Within r2SCAN, HfTi3Si4 (space group Pm) is found to have an ε′(633 nm) of 2.3 and an Im(ε) at 633 nm of 18.